metal-ferroelectric-metal stack of (111)-oriented Pca2_1 ZrO2 and V(111) electrodes at zero bias, 6 cation planes thick, bcc V strained to fit the film, abrupt single-domain model, polarization counted from cubic fluorite by r2SCAN+rVV10 (remark: not checked against measurements; an electrode reconstructed) -> fraction of the bulk out-of-plane polarization retained at the center of the film 105 %
shorted metal/AlN/metal structure ((0001)-oriented wurtzite film, Ru(0001) electrodes), 8 cation planes thick, hcp Ru strained to fit the film, abrupt single-domain model, with 1/3 N added for each outermost cation at its top interface, polarized toward the top interface by r2SCAN+rVV10 (remark: not checked against measurements) -> fraction of the bulk out-of-plane polarization retained at the center of the film 100 %